| Compound | Symmetry | Method | Result |
|---|---|---|---|
| hexagonal BFe3Mn3Si2 | P-62m, No. 189 | DFT-r2SCAN | formation energy -0.28 eV per atom |
| Ca2Y2O5 | R-3m | PET-MAD, harmonic, on a structure that the potential relaxed and DFT didn't | frequency of the softest zone-centre optic mode with a machine-learning interatomic potential (negative when imaginary) 102 1/cm; highest Γ-point phonon frequency without LO-TO splitting (machine-learning potential) 535 1/cm; MLIP-predicted frequency of the softest cell-doubling mode (negative for an unstable mode) 49 1/cm; most negative phonon frequency (MLIP, 0 if no imaginary modes) 0 1/cm; highest phonon wavenumber calculated with a machine-learning force field 620 1/cm; average vibrational frequency calculated with a machine-learned force field 295 1/cm |